Compound  Case  Functional  Remark  Result
the reaction RuO(chd)* → Ru(chd)* + O* on Ru(10-11)  chd: 1,3-cyclohexadiene  rev-vdW-DF2  -  Ru-O distance in the transition state (breaking bond) 2.49 Å; magnitude of the transition state's imaginary frequency (rigid slab) 68 cm-1; net Bader charge on the adsorbate in the transition state -0.68 e; zero-point correction to the forward barrier 0.03 eV
reaction Ru(acac)2* + H* → Ru(acac)* + Hacac* on Ru/Si-terminated CsCl-type RuSi(110)  Hacac: acetylacetone (enol), acac: acetylacetonate  rev-vdW-DF2  the surface itself rearranges; the barrier may be too low, as DFT didn't follow the whole path; DFT didn't follow the whole path  Ru-O distance in the transition state (breaking bond) 3.05 Å; O-H distance in the transition state (forming bond) 1.21 Å; magnitude of the transition state's imaginary frequency (rigid slab) 838 cm-1; net Bader charge on the adsorbate in the transition state -1.18 e; zero-point correction to the forward barrier -0.08 eV